Calculated properties

At the DFT (r2SCAN) level, a neutral cobalt antisite on the ruthenium site (Co_Ru) (next to 1 Co, 5 Ru and 8 Ti) in tetragonal CoRu₃TaTi₃ in P4mm, tetragonal (32-atom supercell, elemental reference states) shows an E_f of 0.97 eV.
At the r2SCAN+D3(BJ) level, a neutral vacant carbon site (Va_C) (2-fold site) in triclinic H₈CdC₄N₆S₄ in P-1, triclinic (46-atom supercell, elemental reference states) shows an E_f of 1.79 eV.
According to DFT (PBEsol), a neutral interstitial hydrogen atom (Hᵢ) in triclinic iron(III) phosphate in P-1, triclinic (36-atom supercell, elemental reference states) has an E_f of -0.43 eV.
At the DFT (PBEsol) level, a neutral platinum antisite on the calcium site (Pt_Ca) in monoclinic Pt₃CaP in Pm, monoclinic (30-atom supercell, elemental reference states) shows an E_f of 3.30 eV.
According to PET-OMAD-S (machine-learned potential), neutral interstitial indium (Inᵢ) in hexagonal AlIn₂As₃ in P6₃mc, hexagonal (36-atom supercell, elemental reference states) has an E_f of 1.96 eV.
According to DFT (LDA), a neutral selenium antisite on the sulfur site (Se_S) in orthorhombic Ga₄Se₃S in Pmn2₁, orthorhombic (32-atom supercell, elemental reference states) has an E_f of 0.38 eV.
At the DFT (PBEsol) level, a neutral arsenic antisite on the cobalt site (As_Co) in orthorhombic Co₂Sc₅As in Fmmm, orthorhombic (32-atom supercell, elemental reference states) shows an E_f of -2.46 eV.
According to DFT (r2SCAN), a neutral vacant hafnium site (Va_Hf) in tetragonal Hf₄GeSi in I422, tetragonal (24-atom supercell, elemental reference states) has an E_f of 4.54 eV.
At the hybrid DFT (HSE06) level, a neutral germanium antisite on the ruthenium site (Ge_Ru) in tetragonal GaZn₂Ru₄Ge in P4/mmm, tetragonal (32-atom supercell, elemental reference states) (remark: doubtful: it includes the strain energy of another functional's geometry) shows an E_f of -0.28 eV.
At the optB88-vdW level, a neutral Rh-on-Mn antisite in MgMn2Rh3 in P4/mmm (24-atom cell, from the pure elements) (remark: doubtful: it includes the strain energy of another functional's geometry) shows an E_f of 1.03 eV.
At the hybrid DFT (HSE06) level, a neutral interstitial oxygen atom (Oᵢ) in monoclinic Ga₂InP₃ in P2, monoclinic (24-atom supercell, elemental reference states) (remark: doubtful: it includes the strain energy of another functional's geometry) shows an E_f of -1.20 eV.
At the optPBE-vdW level, a neutral tin antisite on the sulfur site (Sn_S) (site 5 of 9) in trigonal PtSn₄S₉Se in P3m1, trigonal (45-atom supercell, elemental reference states) (remark: doubtful: it includes the strain energy of another functional's geometry) shows an E_f of 1.60 eV.
According to PET-OMAD-S (machine-learned potential), a neutral vacant zirconium site (Va_Zr) in cubic ZrSc₃O in Pm-3m, cubic (40-atom supercell, elemental reference states) has an E_f of 1.05 eV.
According to r2SCAN+SOC, neutral interstitial indium (Inᵢ) in tetragonal InCu in I4/m, tetragonal (supercell size: 24 atoms, chemical potential limit: In-rich) (remark: doubtful: it includes the strain energy of another functional's geometry) has an E_f of 0.73 eV.
According to BEEF-vdW, a neutral vacant cobalt site (Va_Co) in monoclinic Bi₂CoTi₄ in C2/c, monoclinic (28-atom supercell, elemental reference states) (remark: doubtful: it includes the strain energy of another functional's geometry) has an E_f of 2.81 eV.
According to DFT (PBEsol), a neutral chromium antisite on the vanadium site (Cr_V) in tetragonal Cr₃V₂ in I4/mmm, tetragonal (supercell size: 25 atoms, chemical potential limit: V-rich) has an E_f of 0.28 eV.